Calculated properties

[transition-state theory on rev-vdW-DF2//r2SCAN+rVV10 (no better than guessing on published processes)] bare Ru(0001) against SiOCH (modelled by methylated amorphous SiO2 with 2.8 Si-CH3 and 1.4 OH per nm²), initial uptake of bis(ethylcyclopentadienyl)ruthenium after the inhibitor acetylacetone (enol) (100 Pa; a layer with a one-molecule gap in each cell wherever it stays), precursor pressure at the surface 10 Pa (remark: this method missed its lab check on sticking probabilities; first steps on ideal surfaces, not a film's selectivity; one patch of a glass that a learned potential made; the slab may have a lower form; this approach missed its lab check on selectivity; uptake on Ru(0001) may be too high; uptake on SiOCH may be too high): log10 of the uptake rate ratio of Ru(0001) to SiOCH at 250 °C = 15.6, log10 of the uptake rate ratio of Ru(0001) to SiOCH at 350 °C = 12.4